{"compound": "Cs8CrAs14O4", "space_group": "C2, no. 5", "system": "start: HSE06", "method": "derived from G₀W₀@HSE06", "G0W0 correction to the HSE06 band gap [eV]": 1.08}
{"compound": "Ag2CuSO3F4", "space_group": "P1, no. 1", "system": "start: HSE06", "method": "derived from spin-polarised G₀W₀@HSE06", "G0W0 correction to the HSE06 band gap [eV]": 1.76}
{"compound": "Ag2MnCO2F6", "space_group": "C2/m, no. 12", "system": "start: HSE06", "method": "derived from spin-polarised G₀W₀@HSE06", "G0W0 correction to the HSE06 band gap [eV]": 1.84}
{"compound": "TlMgGaF6", "space_group": "Imma", "method": "derived from G₀W₀@HSE06", "G0W0 correction to the HSE06 band gap [eV]": 2.84}